First-principles data

Calculations on Pb₅Sn₃SeTe₇ (No. 160) with DFT-LDA yield a formation energy of -0.34 eV/atom. Calculations on Ti3TaRu2 (P4/mmm) with r2SCAN+SOC yield a formation energy of -0.56 eV/atom. Calculations on Mg₃CdTe₄ (No. 221) with DFT (PBEsol) yield a formation energy of -0.68 eV/atom. Calculations on AgCdGaTeSe₂ (No. 9) with PET-OMat-S (machine-learned potential) yield a formation energy of -0.43 eV/atom. Calculations on Fe4PtPd2Ni3 (P4mm) with DFT (PBEsol) yield a formation energy of -0.02 eV/atom. With MACE-MPA-0 (machine-learned potential), we obtain for La₂Cu₂SO₃ (No. 166) a formation energy of -1.92 eV/atom. Calculations on Sc₄CSe₂S (No. 65) with DFT (r2SCAN) yield a formation energy of -1.67 eV/atom. Calculations on a two-dimensional crystal of Hf₂TiS₂Se₄ (No. 12) (thickness 1 layer) with rVV10 yield a formation energy of -1.24 eV/atom. With DFT-LDA, we obtain for Nb₃Al₂C (No. 213) a formation energy of -0.51 eV/atom. With hybrid DFT (HSE06), we obtain for ZrGeO₄ (No. 88) a formation energy of -2.66 eV/atom. With DFT-LDA, we obtain for AuAsTe (Cm) (remark: doubtful: it includes the strain energy of another functional's geometry) a formation energy of -0.03 eV/atom. Calculations on Co6LiZnGa4 (I4/mmm) with DFT-LDA yield a formation energy of -0.23 eV/atom. Calculations on Co₄InS₈ (No. 216) with hybrid DFT (HSE06) (remark: doubtful: it includes the strain energy of another functional's geometry) yield a formation energy of -0.47 eV/atom. Calculations on LiAgGa₂S₄ (No. 82) with PET-OMAD-S+D3(BJ) (machine-learned potential) yield a formation energy of -0.86 eV/atom. With DFT (PBEsol), we obtain for ZrPtGe (No. 186) a formation energy of -1.00 eV/atom. With r2SCAN+D4, we obtain for Cs₂Rb₂OAt₂ (No. 139) a formation energy of -1.54 eV/atom. Calculations on alpha-Ti₂O₃ with LAK (remark: doubtful: it includes the strain energy of another functional's geometry) yield a formation energy of -3.20 eV/atom. Measurements on Ti2O3 (R-3c) find a formation enthalpy of -1520.9 kJ/mol, or -3.1526 eV/atom (β, 298 K). Calculations on CuAs₂Se (No. 156) with HSE06+D3(BJ) (remark: doubtful: it includes the strain energy of another functional's geometry) yield a formation energy of 0.02 eV/atom. With PET-OMat-S (machine-learned potential), we obtain for LaPt2Ge (Cmcm) a formation energy of -1.01 eV/atom. With hybrid DFT (HSE06), we obtain for La₄RhIn (No. 15) (remark: doubtful: it includes the strain energy of another functional's geometry) a formation energy of -0.54 eV/atom. With DFT (r2SCAN), we obtain for Mg₂ZnCoF₈ (No. 2) a formation energy of -3.16 eV/atom. Calculations on Cs2AgF5 (P4/mmm) with DFT (PBEsol) yield a formation energy of -1.99 eV/atom. With DFT (r2SCAN), we obtain for Ca₈Y (No. 139) a formation energy of 0.05 eV/atom. Calculations on Y10Ga3As3 (P-62m) with rev-vdW-DF2 (remark: doubtful: it includes the strain energy of another functional's geometry) yield a formation energy of -0.89 eV/atom.